{"compound": "α-quartz silica", "space_group": "P3221, No. 154", "system": "nearest-neighbor Zr_Si–S_O pair, charge +3, spin 1/2, about C1 symmetry, nucleus: O with 1 S at 1.58 Å and 1 Si at 1.74 Å, 1.58 Å from the atom with the most spin", "method": "DD-PBE0 on HSE06 geometries", "isotropic ¹⁷O hyperfine constant A_iso [MHz]": -27.2, "electron–nuclear dipolar coupling constant T for ¹⁷O (A∥ = A_iso + 2T) [MHz]": -29.7, "quadrupolar coupling constant χ of oxygen-17 [MHz]": -10.0, "spin density integrated over the atom's Voronoi cell [electrons]": 0.159}
{"compound": "monoclinic IGZO (InGaZnO4)", "space_group": "P2/m, No. 10", "system": "Re_Ga, Ga and Zn ordered in rows, charge +2, spin 1, about Cs symmetry, nucleus: O with 1 Re at 1.96 Å and 3 In at 2.25 to 2.31 Å, 1.96 Å from the atom with the most spin", "method": "DFT-HSE06", "isotropic ¹⁷O hyperfine constant A_iso [MHz]": -2.33, "electron–nuclear dipolar coupling constant T for ¹⁷O (A∥ = A_iso + 2T) [MHz]": 4.85, "quadrupolar coupling constant χ of oxygen-17 [MHz]": -2.51, "EFG asymmetry parameter η": 0.00, "spin density integrated over the atom's Voronoi cell [electrons]": 0.117, "integrated s spin density inside the atomic PAW sphere [electrons]": 0.001}
{"compound": "alpha-quartz germanium dioxide", "system": "S_O, charge +1, spin 1/2, about C1 symmetry, nucleus: O with 2 Ge at 1.74 to 1.75 Å, 2.94 Å from the atom with the most spin", "method": "DD-PBE0 on HSE06 geometries", "remark": "a lower, rearranged state exists", "isotropic ¹⁷O hyperfine constant A_iso [MHz]": -2.01, "electron–nuclear dipolar coupling constant T for ¹⁷O (A∥ = A_iso + 2T) [MHz]": -3.55, "quadrupolar coupling constant χ of oxygen-17 [MHz]": -7.64, "spin density integrated over the atom's Voronoi cell [electrons]": 0.018}
{"compound": "HZO (HfZrO4)", "space_group": "Pc, No. 7", "system": "nearest-neighbor W_Hf–Al_Hf pair, polar orthorhombic phase, Hf and Zr in alternate (001) planes, charge -2, spin 3/2, about C1 symmetry, nucleus: O with 1 Al at 1.87 Å and 2 Zr at 2.01 to 2.15 Å, 3.06 Å from the atom with the most spin", "method": "PBEsol on HSE06 geometries", "isotropic ¹⁷O hyperfine constant A_iso [MHz]": -4.36, "electron–nuclear dipolar coupling constant T for ¹⁷O (A∥ = A_iso + 2T) [MHz]": -1.32, "quadrupolar coupling constant χ of oxygen-17 [MHz]": -1.07, "spin density integrated over the atom's Voronoi cell [electrons]": 0.039}
{"compound": "monoclinic HfO2", "space_group": "P21/c", "system": "Sc on Hf's site next to a vacancy of O, charge 0, spin 1/2, on the O site with 3 Hf at a mean 2.08 Å, about C1 symmetry, nucleus: O with 3 Hf at 2.10 to 2.26 Å and 1 Sc at 2.23 Å, 4.43 Å from the atom with the most spin", "method": "PBEsol on HSE06 geometries", "isotropic ¹⁷O hyperfine constant A_iso [MHz]": -9.22, "electron–nuclear dipolar coupling constant T for ¹⁷O (A∥ = A_iso + 2T) [MHz]": -3.35, "quadrupolar coupling constant χ of oxygen-17 [MHz]": 0.98, "spin density integrated over the atom's Voronoi cell [electrons]": 0.053}
{"compound": "MgO", "space_group": "Fm-3m", "system": "Al on Mg's site next to B on Mg's site, charge +1, spin 1/2, about Cs symmetry, nucleus: O with 1 Al at 1.91 Å and 4 Mg at 1.99 to 2.17 Å, 2.76 Å from the atom with the most spin, mean of 2 alike", "method": "PBEsol on HSE06 geometries", "isotropic ¹⁷O hyperfine constant A_iso [MHz]": -48.0, "electron–nuclear dipolar coupling constant T for ¹⁷O (A∥ = A_iso + 2T) [MHz]": -3.86, "spin density integrated over the atom's Voronoi cell [electrons]": 0.039}
{"compound": "HfSiO4", "space_group": "I41/amd", "system": "Si on Hf's site next to interstitial H, charge +2, spin 1/2, about C1 symmetry, nucleus: O with 1 Si at 1.58 Å, 1 H at 1.81 Å and 1 Hf at 2.10 Å, 2.55 Å from the atom with the most spin", "method": "DFT-HSE06", "isotropic ¹⁷O hyperfine constant A_iso [MHz]": -9.84, "electron–nuclear dipolar coupling constant T for ¹⁷O (A∥ = A_iso + 2T) [MHz]": -11.7, "quadrupolar coupling constant χ of oxygen-17 [MHz]": -3.05, "EFG asymmetry parameter η": 0.61, "spin density integrated over the atom's Voronoi cell [electrons]": 0.067, "integrated s spin density inside the atomic PAW sphere [electrons]": 0.002}
{"compound": "alpha-alumina", "space_group": "R-3c, No. 167", "system": "nearest-neighbor Ca_Al–Ca_Al pair, charge -1, spin 1/2, about C1 symmetry, nucleus: O with 2 Al at 1.85 to 1.92 Å and 2 Ca at 2.12 to 2.22 Å, with the most spin", "method": "DD-PBE0 on HSE06 geometries", "isotropic ¹⁷O hyperfine constant A_iso [MHz]": -74.5, "electron–nuclear dipolar coupling constant T for ¹⁷O (A∥ = A_iso + 2T) [MHz]": -85.6, "quadrupolar coupling constant χ of oxygen-17 [MHz]": -9.20, "spin density integrated over the atom's Voronoi cell [electrons]": 0.524}
{"compound": "anatase titanium dioxide", "space_group": "I41/amd, No. 141", "system": "Ti-site vanadium, charge +2, spin 1/2, about C1 symmetry, nucleus: O with 1 V at 1.91 Å and 2 Ti at 1.99 to 2.01 Å, 2.64 Å from the atom with the most spin", "method": "DFT-HSE06", "remark": "a lower, rearranged state exists", "isotropic ¹⁷O hyperfine constant A_iso [MHz]": -9.29, "electron–nuclear dipolar coupling constant T for ¹⁷O (A∥ = A_iso + 2T) [MHz]": -6.64, "quadrupolar coupling constant χ of oxygen-17 [MHz]": -2.68, "EFG asymmetry parameter η": 0.48, "spin density integrated over the atom's Voronoi cell [electrons]": 0.038, "integrated s spin density inside the atomic PAW sphere [electrons]": 0.001}
{"compound": "β-gallium oxide", "space_group": "C2/m, No. 12", "system": "nearest-neighbor Vac_O–Li_Ga pair, charge -1, spin 1/2, on the O site with 3 Ga at a mean 1.91 Å and the Ga site with 6 O at a mean 2.00 Å, about C1 symmetry, nucleus: O with 3 Ga at 1.85 to 1.91 Å, 3.45 Å from the atom with the most spin", "method": "r²SCAN on HSE06 geometries", "remark": "this charge is never the stable one; in a test radical the isotropic part was over 25% off the all-electron value", "isotropic ¹⁷O hyperfine constant A_iso [MHz]": -14.4, "electron–nuclear dipolar coupling constant T for ¹⁷O (A∥ = A_iso + 2T) [MHz]": -2.45}
{"compound": "monoclinic ZrO2", "space_group": "P21/c", "system": "Rh on Zr's site, charge -2, spin 1/2, about C1 symmetry, nucleus: O with 3 Zr at 2.08 to 2.16 Å, 2.56 Å from the atom with the most spin", "method": "r²SCAN on HSE06 geometries", "remark": "this charge is never the stable one; in a test radical the isotropic part was over 25% off the all-electron value", "isotropic ¹⁷O hyperfine constant A_iso [MHz]": -38.6, "electron–nuclear dipolar coupling constant T for ¹⁷O (A∥ = A_iso + 2T) [MHz]": -4.65}
{"compound": "cubic Y2O3", "space_group": "Ia-3", "system": "Ca on Y's site next to interstitial H, charge -1, spin 1/2, on the Y site with 6 O at a mean 2.28 Å, about C1 symmetry, nucleus: O with 4 Y at 2.25 to 2.32 Å, 2.76 Å from the atom with the most spin", "method": "DFT-HSE06", "remark": "this charge is never the stable one", "isotropic ¹⁷O hyperfine constant A_iso [MHz]": -6.65, "electron–nuclear dipolar coupling constant T for ¹⁷O (A∥ = A_iso + 2T) [MHz]": -4.17, "quadrupolar coupling constant χ of oxygen-17 [MHz]": -0.76, "EFG asymmetry parameter η": 0.61, "spin density integrated over the atom's Voronoi cell [electrons]": 0.023, "integrated s spin density inside the atomic PAW sphere [electrons]": 0.001}
{"compound": "sinoite (disilicon dinitride oxide)", "system": "nearest-neighbor B_Si–Al_Si pair, charge -1, spin 1/2, about C1 symmetry, nucleus: O with 2 Si at 1.62 to 1.63 Å, 2.72 Å from the atom with the most spin", "method": "DD-PBE0 on HSE06 geometries", "isotropic ¹⁷O hyperfine constant A_iso [MHz]": -2.34, "electron–nuclear dipolar coupling constant T for ¹⁷O (A∥ = A_iso + 2T) [MHz]": -3.38, "quadrupolar coupling constant χ of oxygen-17 [MHz]": -5.57, "spin density integrated over the atom's Voronoi cell [electrons]": 0.017}
{"compound": "diamond-cubic germanium", "system": "nearest-neighbor O_i–N_Ge pair, at the measured lattice, charge 0, spin 1/2, about C1 symmetry, nucleus: O with 2 Ge at 1.77 to 1.80 Å, part of the defect, 3.48 Å from the atom with the most spin", "method": "PBEsol on HSE06 geometries", "remark": "rough, as it's sensitive to the k-mesh", "isotropic ¹⁷O hyperfine constant A_iso [MHz]": -3.85, "electron–nuclear dipolar coupling constant T for ¹⁷O (A∥ = A_iso + 2T) [MHz]": -0.74}
{"compound": "B4 zinc oxide", "system": "nearest-neighbor Vac_Zn–Ag_Zn pair, charge -2, spin 1/2, about Cs symmetry, nucleus: O with 3 Zn at 1.93 to 1.94 Å and 1 Ag at 2.39 Å, 2.39 Å from the atom with the most spin, mean of 2 alike", "method": "DFT-HSE06", "isotropic ¹⁷O hyperfine constant A_iso [MHz]": -29.2, "electron–nuclear dipolar coupling constant T for ¹⁷O (A∥ = A_iso + 2T) [MHz]": -11.8, "quadrupolar coupling constant χ of oxygen-17 [MHz]": 1.29, "EFG asymmetry parameter η": 0.58, "spin density integrated over the atom's Voronoi cell [electrons]": 0.067, "integrated s spin density inside the atomic PAW sphere [electrons]": 0.004}